Simulation summary

Calculations on N_O point defect in a-ZrO2 sandwiched by Pt(111) contacts (mixed Pt/Zr site (1 Pt, 3 Zr), 1.0 Å from the electrode's outermost plane at interface 1, 9.9×10¹³ cm⁻²) with PBEsol (remark: one site in one model; the defect moves or rebonds away from this site; includes a wider rearrangement of the stack; not checked against measurements) yield a formation energy at the electrode's Fermi level (against N2 molecules and O2 molecules) of 2.13 eV. With LAK, we obtain for one N atom replacing O in the W(001)/o-Hf0.5Zr0.5O2/W(001) structure (mixed W/Zr site (1 W, 2 Zr), 1.8 Å from the electrode's outermost plane at interface 2, 7.5×10¹³ cm⁻²) (remark: one site in one model; not checked against measurements) a formation energy at the electrode's Fermi level (against N2 molecules and O2 molecules) of 2.85 eV.